DFT results

Within PBEsol ΔSCF on r²SCAN geometries, Rh on In's site in zinc-blende InP [F-43m] (charge +2, atom: P with 1 Rh at 2.27 Å and 3 In at 2.65 Å, 2.3 Å from the defect) (remark: such values missed their lab check, which had only other elements; one k-point can split like atoms by about 0.3 eV; less sure, as charge may have moved towards the hole) is found to have a P 2p core-level shift relative to the perfect crystal of 0.80 eV.